[PBE+D3(BJ)] Ti4HfSe10 (P-3m1, No. 164), -2.4% biaxial strain in the (0001) plane: lattice parameter a = 3.449 Å, c-axis length = 29.75 Å, crystallographic density Dx = 6.283 g/cm^3, average nearest-neighbor distance = 2.552 Å, shortest bond length from Se to its first coordination sphere = 2.534 Å, longest Se–neighbour distance in the first coordination sphere = 2.623 Å
[DFT-PBEsol] HfTa4C5 (tetratantalum hafnium pentacarbide) (R-3m, No. 166), -1% biaxial strain in the (0001) plane: lattice parameter a = 3.130 Å, c-axis length = 38.98 Å, crystallographic density Dx = 14.49 g/cm^3, average nearest-neighbor distance = 2.218 Å, shortest bond length from C to its first coordination sphere = 2.210 Å, longest C–neighbour distance in the first coordination sphere = 2.269 Å